First-principles data

formula & functional & remark & result \\
\hline
dilute solid solution of cadmium in silver at 400 °C & DFT-PBEsol & - & lattice relaxation volume of the solute 1.99 Å³; jump attempt frequency 1.95 THz \\
Sn in Ag at 110 °C and −1.5 GPa & VASP (PBE) & positive pressure is hydrostatic tension & lattice relaxation volume of the solute 5.20 Å³; jump attempt frequency 1.90 THz; solute diffusion activation energy 1.41 eV; log10 impurity diffusivity [cm^2/s] -20.41 \\
Au in Cu at 410 °C and −1.5 GPa & DFT-PBEsol & positive pressure is hydrostatic tension & lattice relaxation volume of the solute 6.63 Å³; jump attempt frequency 2.92 THz \\
Sn dissolved in Cu at 200°C under +0.8 GPa & DFT-PBEsol & positive pressure is hydrostatic tension & lattice relaxation volume of the solute 10.0 Å³; jump attempt frequency 3.15 THz \\
Sb dissolved in Ag at 290°C under −0.2 GPa & VASP (PBE) & positive pressure is hydrostatic tension & lattice relaxation volume of the solute 7.69 Å³; jump attempt frequency 1.93 THz; solute diffusion activation energy 1.25 eV; log10 impurity diffusivity [cm^2/s] -13.14 \\